Calculated properties

formula & case & method & remark & average length of the stretching bonds [Å] \\
\hline
OH-terminated α-cristobalite SiO2(101) with 4.9 single Si-OH groups per nm² & band of the antisymmetric N-C stretch of CH3 bonded to N (mixed with the rock of CH3 bonded to N; the lower in wavenumber of 2 such; one mode per cell) at the reacting site after the step O-HfCl3* + Me2NNH2 → O-HfCl2(NHNMe2)* + HCl (earlier: HfCl4 binds at O-H and loses Cl as HCl), cell covering 1.6 square nanometres & DFT-PBEsol & the product may have lower forms & 1.465 \\